{"compound": "Al1 Cu1 S2", "space_group": "Pna2_1", "system": "bands: hse06, direction: fastest, kelvin: 300, field: 100, length: 50", "method": "ensemble Monte Carlo (on r²SCAN's valleys corrected by HSE06)", "maximum drift velocity of electrons [10⁷ cm/s]": 1.61, "drift velocity of electrons at 100 kV/cm [10⁷ cm/s]": 1.39, "mean velocity of electrons over their first 50 nm at 100 kV/cm [10⁷ cm/s]": 1.91}
{"compound": "CuPt-ordered InGaP2", "space_group": "R3m", "system": "bands: hse06, direction: fastest, kelvin: 300, field: 20, length: 50, height: 0.35", "method": "ensemble Monte Carlo (on r²SCAN's valleys corrected by HSE06, with an input set by hand)", "remark": "with an input chosen by hand", "maximum drift velocity of electrons [10⁷ cm/s]": 2.03, "field at which electrons reach 90% of their maximum velocity [kV/cm]": 9.2, "field at the electrons' peak velocity [kV/cm]": 13, "fall of the electrons' velocity between the field of its maximum and twice that field [%]": 25, "drift velocity of electrons at 20 kV/cm [10⁷ cm/s]": 1.78, "mean energy of electrons at 20 kV/cm [eV]": 0.252}